First-principles data

1. AgHgAsO4 (Fdd2): r²SCAN with the gap of HSE06, with independent particles film extinction coefficient at 248 nm 0.52, optical constant n of the film at a wavelength of 248 nm 2.20
2. Pt5Cu2Ge (Cmmm): r²SCAN, with independent particles film extinction coefficient at 248 nm 2.01, optical constant n of the film at a wavelength of 248 nm 1.77
3. ordered GeTe0.5Se0.5 (Pm): r²SCAN+rVV10, with independent particles film extinction coefficient at 248 nm 2.41, optical constant n of the film at a wavelength of 248 nm 1.33
4. Sr3Pd2As3 (Cmcm): r²SCAN, with independent particles film extinction coefficient at 248 nm 1.53, optical constant n of the film at a wavelength of 248 nm 2.03
5. SmNi2Ge2 (I4/mmm): r²SCAN, with independent particles film extinction coefficient at 248 nm 2.02, optical constant n of the film at a wavelength of 248 nm 2.53
6. Ni3AlO6 (R3): r²SCAN, with independent particles film extinction coefficient at 248 nm 1.41, optical constant n of the film at a wavelength of 248 nm 1.50
7. Ru2FeSn (Fm-3m): r²SCAN, with independent particles film extinction coefficient at 248 nm 1.95, optical constant n of the film at a wavelength of 248 nm 1.71
8. Sr18Ni13O42 (P1): r²SCAN+U with the gap of HSE06, with independent particles film extinction coefficient at 248 nm 0.93, optical constant n of the film at a wavelength of 248 nm 1.77